Computed values

initially bare α-Al2O3(0001), after replacing 7.3 O per nm² by S, surface area of 1.37 nm² per cell by HSE06//r2SCAN+rVV10 (remark: a rebuilt layer, which a real surface needn't reach) -> change in the vacuum level from the unmodified surface, with potentials aligned deep in the slab 1.68 eV
β-Si3N4(10-10) with 4.5 NH2 and 4.5 NH per nm², after adsorbing 0.8 HCl per nm², 1.32 nm² cell by r2SCAN+rVV10 -> change in the vacuum level from the unmodified surface, with potentials aligned deep in the slab 0.41 eV
diamond(100)-(2×1), with one H on each dimer atom, after adsorbing 7.9 O per nm², surface area of 1.01 nm² per cell by rev-vdW-DF2//r2SCAN+rVV10 (remark: r2SCAN+rVV10 missed its lab check on level shifts) -> change in the vacuum level from the unmodified surface, with potentials aligned deep in the slab 0.95 eV
initially bare monoclinic WO3(001), after replacing 5.5 O per nm² by S, 1.08 nm² cell by HSE06//r2SCAN+rVV10 -> change in the vacuum level from the unmodified surface, with potentials aligned deep in the slab -0.85 eV
hydroxyl-covered (111) facet of bixbyite-structured Y₂O₃ carrying 3.1 bridged OH groups per square nanometer, after taking up 0.5 HCl per square nanometer, surface area of 1.94 nm² per cell by RPBE//r2SCAN+rVV10 -> change in the vacuum level from the unmodified surface, with potentials aligned deep in the slab 0.30 eV
initially bare InP(110), after adsorbing 12.2 I per nm², 1.47 nm² cell by RPBE//r2SCAN+rVV10 (remark: a lower structure may exist; a rebuilt layer, which a real surface needn't reach; r2SCAN+rVV10 missed its lab check on level shifts) -> change in the vacuum level from the unmodified surface, with potentials aligned deep in the slab 0.85 eV
initially bare rutile GeO₂(110) surface at HF coverage of 1.9 nm⁻², surface area of 1.07 nm² per cell by r2SCAN+rVV10 (remark: sensitive to the slab's thickness) -> change in the vacuum level from the unmodified surface, with potentials aligned deep in the slab -0.23 eV
tetragonal SrTiO₃(001) (TiO₂ termination), clean at the outset, after O→F exchange of 7.4 O per nm² with 2 F per O removed, surface area of 1.21 nm² per cell by rev-vdW-DF2//r2SCAN+rVV10 (remark: a rebuilt layer, which a real surface needn't reach; the slab may be too thin) -> change in the vacuum level from the unmodified surface, with potentials aligned deep in the slab -0.07 eV